Simulation summary

Q: What does MACE-MPA-0 (machine-learned potential) give for K3ClI2 (space group P-3m1)?
A: The average volume per atom is 41.1 Å³ per atom.

Task: estimate the MACE-MPA-0 (machine-learned potential) result for Fe2PtNi (space group #10).
Answer: average volume per atom 12.9 Å³ per atom